| compound | symmetry | functional | DOS within ~0.4 eV of E$_{F}$ [states/eV per atom] |
|---|---|---|---|
| Mo$_{3}$Ru | Pm-3n, cubic | TM | 1.086 |